Q: What does DFT-r2SCAN give for YIr$_6$Ge$_3$Si (space group P$\bar{6}$m2, #187) (remark: metallic, and in good metals electrons carry most of the heat)?
A: The bulk over shear modulus is 2.31, the longitudinal sound speed is 5.10 km/s, the transverse sound speed is 2.67 km/s, the mean sound speed is 2.99 km/s, the Debye temperature is 358 K and the minimum lattice thermal conductivity is 0.94 W/(m K).

Task: estimate the r2SCAN+rVV10 result for C$_{24}$H$_{20}$Mn$_3$N$_{10}$O$_{10}$ (space group P$\bar{1}$, #2).
Answer: bulk over shear modulus 2.56, longitudinal sound speed 4.03 km/s, transverse sound speed 2.04 km/s, mean sound speed 2.29 km/s, Debye temperature 315 K and minimum lattice thermal conductivity 0.96 W/(m K)

Task: estimate the DFT-r2SCAN result for Ca$_3$Pd$_7$Al$_2$ (space group R$\bar{3}$m, #166) (remark: metallic, and in good metals electrons carry most of the heat).
Answer: bulk over shear modulus 2.46, longitudinal sound speed 4.79 km/s, transverse sound speed 2.46 km/s, mean sound speed 2.76 km/s, Debye temperature 311 K and minimum lattice thermal conductivity 0.78 W/(m K)

Task: estimate the r2SCAN+rVV10 result for C32H24Br4N8O10Zn (space group P-1).
Answer: bulk over shear modulus 2.33, longitudinal sound speed 3.85 km/s, transverse sound speed 2.01 km/s, mean sound speed 2.25 km/s, Debye temperature 305 K and minimum lattice thermal conductivity 0.91 W/(m K)

Task: estimate the DFT-r2SCAN result for ScRuAuZn (space group Pmmm) (remark: metallic, and in good metals electrons carry most of the heat).
Answer: bulk over shear modulus 2.50, longitudinal sound speed 4.67 km/s, transverse sound speed 2.38 km/s, mean sound speed 2.67 km/s, Debye temperature 317 K and minimum lattice thermal conductivity 0.84 W/(m K)

Task: estimate the DFT-r2SCAN result for KPrPdO$_3$ (space group C2/m, #12).
Answer: bulk over shear modulus 1.78, longitudinal sound speed 4.92 km/s, transverse sound speed 2.79 km/s, mean sound speed 3.10 km/s, Debye temperature 368 K and minimum lattice thermal conductivity 0.93 W/(m K)

Q: What does r2SCAN+U give for Ca2ZrWO6 (space group P21/c)?
A: The bulk over shear modulus is 2.15, the longitudinal sound speed is 6.80 km/s, the transverse sound speed is 3.64 km/s, the mean sound speed is 4.07 km/s, the Debye temperature is 522 K and the minimum lattice thermal conductivity is 1.5 W/(m K).

Q: What does DFT-r2SCAN give for Ba$_2$In$_3$Ga$_4$Sn (space group P$\bar{4}$m2, #115) (remark: metallic, and in good metals electrons carry most of the heat)?
A: The bulk over shear modulus is 1.96, the longitudinal sound speed is 3.49 km/s, the transverse sound speed is 1.93 km/s, the mean sound speed is 2.15 km/s, the Debye temperature is 214 K and the minimum lattice thermal conductivity is 0.46 W/(m K).

Task: estimate the DFT-r2SCAN result for La$_2$Ni$_3$AgAs$_4$ (space group P$\bar{4}$m2, #115) (remark: metallic, and in good metals electrons carry most of the heat).
Answer: bulk over shear modulus 2.35, longitudinal sound speed 4.71 km/s, transverse sound speed 2.46 km/s, mean sound speed 2.75 km/s, Debye temperature 312 K and minimum lattice thermal conductivity 0.78 W/(m K)

Q: What does r2SCAN+rVV10 give for CaAu4Bi4 (space group I4/m) (remark: metallic, and in good metals electrons carry most of the heat)?
A: The bulk over shear modulus is 5.85, the longitudinal sound speed is 2.40 km/s, the transverse sound speed is 0.90 km/s, the mean sound speed is 1.02 km/s, the Debye temperature is 102 K and the minimum lattice thermal conductivity is 0.26 W/(m K).

Q: What does DFT-r2SCAN give for Ba2Rh2Ir3B4 (space group Fmmm) (remark: metallic, and in good metals electrons carry most of the heat)?
A: The bulk over shear modulus is 1.93, the longitudinal sound speed is 5.17 km/s, the transverse sound speed is 2.87 km/s, the mean sound speed is 3.19 km/s, the Debye temperature is 385 K and the minimum lattice thermal conductivity is 0.99 W/(m K).

Task: estimate the DFT-r2SCAN result for Ti6Pt7Al16 (space group Fm-3m) (remark: metallic, and in good metals electrons carry most of the heat).
Answer: bulk over shear modulus 2.03, longitudinal sound speed 5.73 km/s, transverse sound speed 3.13 km/s, mean sound speed 3.49 km/s, Debye temperature 416 K and minimum lattice thermal conductivity 1.1 W/(m K)

Q: What does DFT-r2SCAN give for BaSr2CaAu (space group P4/mmm) (remark: metallic, and in good metals electrons carry most of the heat)?
A: The bulk over shear modulus is 1.87, the longitudinal sound speed is 2.95 km/s, the transverse sound speed is 1.65 km/s, the mean sound speed is 1.83 km/s, the Debye temperature is 152 K and the minimum lattice thermal conductivity is 0.27 W/(m K).

Q: What does DFT-r2SCAN give for Sr$_2$MnPt$_3$Si$_4$ (space group P$\bar{4}$m2, #115) (remark: metallic, and in good metals electrons carry most of the heat)?
A: The bulk over shear modulus is 2.18, the longitudinal sound speed is 4.63 km/s, the transverse sound speed is 2.47 km/s, the mean sound speed is 2.76 km/s, the Debye temperature is 311 K and the minimum lattice thermal conductivity is 0.76 W/(m K).

Q: What does DFT-r2SCAN give for Ba$_3$Ag$_2$Au$_4$ (space group C2/m, #12) (remark: metallic, and in good metals electrons carry most of the heat)?
A: The bulk over shear modulus is 2.58, the longitudinal sound speed is 2.79 km/s, the transverse sound speed is 1.41 km/s, the mean sound speed is 1.58 km/s, the Debye temperature is 154 K and the minimum lattice thermal conductivity is 0.33 W/(m K).

Task: estimate the DFT-r2SCAN result for Sr$_3$Ga$_3$Ge$_2$SbO$_{14}$ (space group P321, #150).
Answer: bulk over shear modulus 2.29, longitudinal sound speed 5.74 km/s, transverse sound speed 3.02 km/s, mean sound speed 3.38 km/s, Debye temperature 421 K and minimum lattice thermal conductivity 1.2 W/(m K)

Q: What does DFT-r2SCAN give for CuAgIn$_4$ (space group I4/mcm, #140) (remark: metallic, and in good metals electrons carry most of the heat)?
A: The bulk over shear modulus is 2.91, the longitudinal sound speed is 3.44 km/s, the transverse sound speed is 1.67 km/s, the mean sound speed is 1.88 km/s, the Debye temperature is 202 K and the minimum lattice thermal conductivity is 0.49 W/(m K).

Q: What does DFT-r2SCAN give for BaY2In3 (space group P4/mmm) (remark: metallic, and in good metals electrons carry most of the heat)?
A: The bulk over shear modulus is 1.98, the longitudinal sound speed is 3.55 km/s, the transverse sound speed is 1.95 km/s, the mean sound speed is 2.17 km/s, the Debye temperature is 208 K and the minimum lattice thermal conductivity is 0.43 W/(m K).

Task: estimate the DFT-r2SCAN result for Sr2Ni5B4 (space group C2/m) (remark: metallic, and in good metals electrons carry most of the heat).
Answer: bulk over shear modulus 1.91, longitudinal sound speed 5.93 km/s, transverse sound speed 3.29 km/s, mean sound speed 3.67 km/s, Debye temperature 468 K and minimum lattice thermal conductivity 1.3 W/(m K)

Q: What does r2SCAN+U give for La$_3$CoO$_6$ (space group Cmc2$_1$, #36)?
A: The bulk over shear modulus is 2.63, the longitudinal sound speed is 5.41 km/s, the transverse sound speed is 2.72 km/s, the mean sound speed is 3.05 km/s, the Debye temperature is 362 K and the minimum lattice thermal conductivity is 0.96 W/(m K).

Q: What does DFT-r2SCAN give for MgFe$_4$Rh$_5$ (space group P4/mmm, #123) (remark: metallic, and in good metals electrons carry most of the heat)?
A: The bulk over shear modulus is 1.94, the longitudinal sound speed is 5.85 km/s, the transverse sound speed is 3.23 km/s, the mean sound speed is 3.60 km/s, the Debye temperature is 448 K and the minimum lattice thermal conductivity is 1.2 W/(m K).

Q: What does r2SCAN+rVV10 give for TcCl3 (space group R-3m)?
A: The bulk over shear modulus is 1.88, the longitudinal sound speed is 2.79 km/s, the transverse sound speed is 1.56 km/s, the mean sound speed is 1.73 km/s, the Debye temperature is 177 K and the minimum lattice thermal conductivity is 0.38 W/(m K).

Q: What does DFT-r2SCAN give for Sc$_3$Ir (space group Pnma, #62) (remark: metallic, and in good metals electrons carry most of the heat)?
A: The bulk over shear modulus is 2.63, the longitudinal sound speed is 4.50 km/s, the transverse sound speed is 2.26 km/s, the mean sound speed is 2.53 km/s, the Debye temperature is 272 K and the minimum lattice thermal conductivity is 0.65 W/(m K).

Task: estimate the DFT-r2SCAN result for NaClO$_2$ (space group C2/c, #15).
Answer: bulk over shear modulus 1.94, longitudinal sound speed 4.27 km/s, transverse sound speed 2.36 km/s, mean sound speed 2.63 km/s, Debye temperature 319 K and minimum lattice thermal conductivity 0.83 W/(m K)